YAu3 (Pmmn), r2SCAN structure, axes a < c < b by r²SCAN + Boltzmann transport with a constant mean free path (remark: not checked against measurements) → transverse orbital magnetoresistance Δρ/ρ at Bλ = 100 T nm (averaged over three axes) 2.5 %, transverse orbital magnetoresistance Δρ/ρ at Bλ = 1000 T nm (averaged over three axes) 66 %, orbital Δρ<sub>∥</sub>/ρ<sub>0</sub> averaged over three axes at Bℓ = 100 T·nm 1.0 %, orbital Δρ<sub>∥</sub>/ρ<sub>0</sub> averaged over three axes at Bℓ = 1000 T·nm 15 %
non-crystalline In–Ga–Zn oxide with [In]:[Ga]:[Zn] = 2:1:1, O atom (bonded to 2 In, 1 Ga and 1 Zn; 2.86 Å from the defect) at interstitial H (charge +1; as a hydroxyl; nearest metals Ga at 2.4 Å, In at 2.5 Å, Zn at 2.6 Å, In at 2.6 Å and Zn at 3.0 Å) by r2SCAN (remark: such values missed their lab check; a learned potential made the glass) → oxygen-17 quadrupolar coupling C_Q 2.22 MHz, asymmetry parameter η of the electric field gradient tensor 0.58